{"formula": "Sc2CdSe4", "sg": "I41/amd", "case": "Ti_Sc center, substitution level 1/8", "xc": "HISS", "calculated widest band gap in the vicinity of the Fermi level [eV]": 1.827, "calculated energy separation between the highest filled and lowest empty states [eV]": 1.827, "max. atomic spin moment m_s [μ_B]": 0.929}
{"formula": "Ge4Sn", "sg": "C2/m", "xc": "GFN1-xTB (tight binding)", "V/N [A^3/atom]": 25.7}